Q: What does Boltzmann equation in r2SCAN+U give for Dy2MnPtO6 [P21/c]?
A: The off-diagonal share of the phonon thermal conductivity at room temperature (Hubbard-corrected r2SCAN) is 14.28 % and the mean relative phonon linewidth at room temperature (r2SCAN+U) is 3.3 %.

Task: estimate the Boltzmann equation in r2SCAN+U result for BeFe2O4 (beryllium ferrite) [Pnma].
Answer: off-diagonal share of the phonon thermal conductivity at room temperature (Hubbard-corrected r2SCAN) 5.13 % and mean relative phonon linewidth at room temperature (r2SCAN+U) 1.7 %

Q: What does Boltzmann equation in r2SCAN+U give for NiSO4 (nickel sulphate) [Cmcm]?
A: The off-diagonal share of the phonon thermal conductivity at room temperature (Hubbard-corrected r2SCAN) is 2.09 % and the mean relative phonon linewidth at room temperature (r2SCAN+U) is 1.2 %.